DFT results

Calculations on a pair of substitutional tantalum (replacing copper) and interstitial boron atoms in Cu in Fm-3m (108-site supercell, 4.14 Å apart, sharing 1 host neighbour, B beside 6 Cu) with r2SCAN yield a shortest boron-copper distance of 1.91 Å.